DFT results

With HISS, we obtain for the ordered ZnSe0.5Te0.5 (010) surface (space group Cm, #8) (film thickness 10.4 Å) a calculated Eg^dir of 2.985 eV. When bulk ZnSe0.5Te0.5 (alloy, F-43m) is measured, the band gap is 2.12 eV. With r²SCAN+D3(BJ), we obtain for SiTe2 (space group P2_1/c, #14) a calculated Eg^dir of 1.484 eV. With HSE06+D3(BJ), we obtain for a sheet of RhSbS3 (space group P2_1/m, #11) (2-layer stack) a calculated Eg^dir of 1.157 eV. Calculations on a sheet of AlPSe3 (space group R3, #146) (thickness 1 layer) with HSE06+D3(BJ) yield a calculated Eg^dir of 1.808 eV and a harmonic mean of the directional hole effective masses of 0.344 m_e.